## wurtzite gallium(III) nitride (space group P6<sub>3</sub>mc, #186), Os-for-Ga substitution, charge +2, spin 1/2, about Cs symmetry, nucleus: Ga with 4 N at 1.91 to 2.06 Å, 3.17 Å from the atom with the most spin, mean of 2 alike
r2SCAN on HSE06 geometries results
nuclear quadrupole coupling constant (NQCC) of gallium-69: 35.7 MHz
atomic spin population (Voronoi partitioning): 0.013 electrons

## β-gallia (space group C2/m, #12), complex formed by a Fe-for-Ga substitution and a Li-for-Ga substitution, charge 0, spin 5/2, on the Ga site with 4 O at a mean 1.84 Å and the Ga site with 6 O at a mean 2.00 Å, about C1 symmetry, nucleus: Ga with 6 O at 1.93 to 2.07 Å, 4.68 Å from the atom with the most spin
DD-PBE0 on HSE06 geometries results
nuclear quadrupole coupling constant (NQCC) of gallium-69: 12.8 MHz
atomic spin population (Voronoi partitioning): -0.007 electrons

## InGaZnO4 (space group P2/m), Mg on Zn's site next to W on In's site, Ga and Zn ordered in rows, charge +2, spin 1/2, on the In site with 6 O at a mean 2.19 Å, about C1 symmetry, nucleus: Ga with 5 O at 1.85 to 2.11 Å, 3.63 Å from the atom with the most spin
HSE results
remark: sensitive to the k-mesh
nuclear quadrupole coupling constant (NQCC) of gallium-69: 22.1 MHz
EFG asymmetry parameter η: 0.08
atomic spin population (Voronoi partitioning): 0.003 electrons
spin-up minus spin-down s occupation in the atom's PAW sphere: 0.001 electrons
atomic p spin population ρ<sub>p</sub> (PAW sphere): 0.002 electrons

## w-aluminium nitride, complex formed by a Ga-for-Al substitution and a vacancy on the Al sublattice, charge 0, spin 3/2, about Cs symmetry, nucleus: Ga with 4 N at 1.92 to 1.95 Å, part of the defect, 3.75 Å from the atom with the most spin
HSE results
nuclear quadrupole coupling constant (NQCC) of gallium-69: -7.86 MHz
EFG asymmetry parameter η: 0.52
atomic spin population (Voronoi partitioning): -0.002 electrons
spin-up minus spin-down s occupation in the atom's PAW sphere: -0.004 electrons
atomic p spin population ρ<sub>p</sub> (PAW sphere): -0.007 electrons
d-orbital spin population in the atom's PAW sphere: 0.009 electrons